First-principles data

| compound | symmetry | case | functional | result |
|---|---|---|---|---|
| AuLiCl2 | R-3m | - | SevenNet-0 (machine-learned potential) | volume per atom 19.6 Å3/atom |
| HgZn3S4 | P3m1 | +1.5% biaxial strain in the (0001) plane, other dimensions held | LDA | directional harmonic mean hole mass ⟨1/m_h*⟩⁻¹ 0.315 m_e |
| TaRuO4 | Cmmm | - | PBE | enthalpy of formation -1.91 eV/atom |
| Y2PtZn | P4/mmm | +0.5% biaxial strain in the (001) plane | PBE | perpendicular strain ε_⊥ along the (001) normal -0.495 % |